Simulation summary

Formula  Space group  Theory  avg. NN distance (Sb) [Å]
triclinic Ga<sub>4</sub>B<sub>2</sub>Sb<sub>3</sub>P<sub>3</sub>  P1  DFT (LDA)  2.271
Bi2Sb2S3Te3  Cm  PBE+D3(BJ)  2.683